1. monoclinic In₂Ge₂O₇, pressurized to 6 GPa: rSCAN (remark: doubtful) orientationally averaged effective hole mass (harmonic average) 1.793 mₑ
2. ordered Sc₀.₂₅In₀.₂₅Al₀.₅N (Pm), +1.2% strain applied along the [010] axis: PBE (remark: doubtful) orientationally averaged effective hole mass (harmonic average) 1.425 mₑ
3. KLiMoO₄ (Cm): PBEsol (remark: doubtful) orientationally averaged effective hole mass (harmonic average) 5.046 mₑ
4. LiOH (P4/nmm), (001)-plane biaxial strain: +2%, cell clamped out of plane: r2SCAN+D4 orientationally averaged effective hole mass (harmonic average) 1.947 mₑ, strain energy 1.378 meV per atom, average in-plane stress (tensile positive) 1.746 GPa
5. Ge2ZrSnO6 (R3m), +2% biaxial strain in the (10-10) plane: LDA (remark: doubtful) orientationally averaged effective hole mass (harmonic average) 1.940 mₑ
6. Li₃BiSe₃ (R3c): PBEsol orientationally averaged effective hole mass (harmonic average) 0.711 mₑ, Hill shear modulus 13.91 GPa, E_Hill 34.71 GPa, elastic constant C11 46.21 GPa, elastic constant C12 19.17 GPa
7. TaVO₅ (Cm), +1.5% strain applied along the [100] axis: PBEsol orientationally averaged effective hole mass (harmonic average) 2.229 mₑ, strain energy 1.760 meV per atom, σ (uniaxial, tension positive) 2.982 GPa
8. ordered Na₀.₅Li₀.₅BiO₃ (R3): PBEsol (remark: doubtful) orientationally averaged effective hole mass (harmonic average) 4.349 mₑ
9. ordered GaSe₀.₅S₀.₅ (P6̄m2), -1.6% strain applied along the [11̄00] axis: PBE+D3(BJ) orientationally averaged effective hole mass (harmonic average) 0.303 mₑ, strain energy 1.845 meV per atom, σ (uniaxial, tension positive) -1.510 GPa
10. B₂NP (Cmm2): PBE+D3 orientationally averaged effective hole mass (harmonic average) 0.467 mₑ
11. Y₂In₃N₅ (Immm): WC (remark: doubtful: the gap is so narrow that the bands may be inverted) orientationally averaged effective hole mass (harmonic average) 0.480 mₑ
12. ordered Ge₀.₁₂₅Si₀.₈₇₅C (P3m1), uniaxially strained by +2% along [0001], zero transverse strain: GFN1-xTB (tight binding) orientationally averaged effective hole mass (harmonic average) 0.956 mₑ, strain energy 6.061 meV per atom, σ (uniaxial, tension positive) 8.383 GPa
13. AlInGa2O6 (R3), on the lattice of ScInGa2O6: PBEsol (remark: doubtful) orientationally averaged effective hole mass (harmonic average) 1.716 mₑ
14. BaAg₂O₂ (I4₁/amd), biaxial ε∥ = -0.5%, (110) plane: PBEsol (remark: doubtful: the differences between the cells may be largely numerical noise or rounding) orientationally averaged effective hole mass (harmonic average) 0.557 mₑ
15. ordered Mg₀.₂Zn₀.₈O (R3m), (0001)-plane biaxial strain: +4.5%, cell clamped out of plane: LDA orientationally averaged effective hole mass (harmonic average) 0.409 mₑ
16. ordered Ge₀.₂₅Si₀.₇₅O₂ (C2), biaxial ε∥ = -0.8%, (001) plane: LDA orientationally averaged effective hole mass (harmonic average) 2.325 mₑ, strain energy 0.395 meV per atom, average in-plane stress (tensile positive) -0.411 GPa